* Ni2Cu5 (C2/m): WC density of states within about 0.2 eV of the Fermi energy 0.533 states/eV per atom
* gold (Au), (001)-cut slab, ~10 Å thick, outermost Au replaced by Cu: RPBE density of states within about 0.2 eV of the Fermi energy 0.312 states/eV per atom
* AuIn4 (C2/m), (100) surface, 9.2 Å film: DFT-PBEsol density of states within about 0.2 eV of the Fermi energy 0.435 states/eV per atom
* Al2MnCu (P4/mmm), (110) surface, 4.0 Å film: DFT-PBEsol density of states within about 0.2 eV of the Fermi energy 0.598 states/eV per atom, spin polarisation near the Fermi level -22.73 %, largest local magnetic moment (spin contribution) 2.965 μ_B